Calculated properties

perovskite-type BaTiO3 in which aluminum replaces 1 of the titanium atoms and fluorine replaces 1 of the oxygen atoms in 8 formula units, most stable of the configurations tested, unstressed, monoclinic Cm / HSE06 on r2SCAN+rVV10 geometries (remark: not checked against measurements) / computed bandgap energy 3.36 eV
polar orthorhombic (Pca21) HfO2 with In on 18.8% of the cation sites and compensating vacancies on 4.69% of the O sites, stress-free, one quasi-random Hf26In6O61 cell / HSE06 on r2SCAN+rVV10 geometries (remark: not checked against measurements) / computed bandgap energy (counting any defect levels) 4.48 eV
polar orthorhombic (Pca21) Hf0.5Zr0.5O2 with Cr on 6.25% of the cation sites and compensating vacancies on 1.56% of the O sites, stress-free, one quasi-random Hf15Zr15Cr2O63 cell / HSE06 on r2SCAN+rVV10 geometries (remark: not checked against measurements) / computed bandgap energy (counting any defect levels) 4.47 eV
Si-doped tetragonal HfO2 (P42/nmc) with 6.25% of the cation sites substituted, relaxed lattice parameters and positions (zero stress), one Hf30Si2O64 SQS, no configurational averaging / r²SCAN (remark: not checked against measurements; the tetragonal cell is distorted, and is tetragonal only on average) / computed bandgap energy (counting any defect levels) 5.08 eV
wurtzite AlN co-doped with Mg (8.33% of cation sites) and Ti (8.33% of cation sites), (0001) film, biaxial strain ε = 0%, one quasi-random cation arrangement in an Al40Mg4Ti4N48 cell / HSE06 on r2SCAN+rVV10 geometries (remark: this method missed its lab check) / computed bandgap energy (counting any defect levels) 3.21 eV
anti-aligned PtSe2 bilayer in the AbC AcB registry, under -2% biaxial strain, stacking listed bottom to top, anions in uppercase / rev-vdW-DF2 (remark: not checked against measurements) / computed bandgap energy 0.60 eV
Hf0.5Zr0.5O2 (polar orthorhombic Pca2₁) doped with Sc on 12.5% of the cation sublattice and charge-balanced by vacancies on 3.12% of O sites, stress-free, one Hf14Zr14Sc4O62 SQS, homogeneous ferroelectric reversal, oxygen shifting across the cation planes via the Pbcm phase / HSE06 on r2SCAN+rVV10 geometries / computed bandgap energy (at the transition state) 4.57 eV
4-formula-unit SrTiO3 perovskite supercell with 1 Ba substituted for Sr, (111) film clamped to the lattice of SrRuO3, space group Pm / HSE06 on r2SCAN+rVV10 geometries (remark: not checked against measurements; for one orientation of the dopants) / computed bandgap energy 3.49 eV
polar orthorhombic (Pca2_1) ZrO2, Y on 12.5% of cation sites, Ti on 6.25% of cation sites, compensating O vacancies on 3.12% of O sites, relaxed lattice parameters and positions (zero stress), one Zr26Y4Ti2O62 SQS, no configurational averaging / HSE (remark: not checked against measurements; the polar phase is strongly distorted) / computed bandgap energy (counting any defect levels) 4.67 eV
ZrO2 (polar orthorhombic Pca2₁) doped with Y on 6.25% of the cation sublattice and charge-balanced by vacancies on 1.56% of O sites, epitaxially strained to the (001) plane of the polar phase at +1% biaxial strain, in its own lowest-energy orientation, single Zr30Y2O63 SQS / LDA (remark: not checked against measurements) / computed bandgap energy (counting any defect levels) 3.33 eV
polar orthorhombic (Pca21) HfO2 with Ca on 3.12% of the cation sites and compensating vacancies on 1.56% of the O sites, (001) film at 0% biaxial strain, one quasi-random Hf31CaO63 cell, uniform polarization reversal with the polar and spacer layers swapping roles / HSE06 on r2SCAN+rVV10 geometries (remark: the band's highest image may be no saddle) / computed bandgap energy (at the transition state) 5.70 eV
Mg/O co-substituted B1-Al0.67Sc0.33N (Mg on 8.33% of cation sites, O on 8.33% of anion sites), relaxed lattice parameters and positions (zero stress), one Al28Sc16Mg4N44O4 SQS, no configurational averaging / r2SCAN+rVV10 (remark: the same calculation in HSE06 missed its lab check) / computed bandgap energy (counting any defect levels) 1.89 eV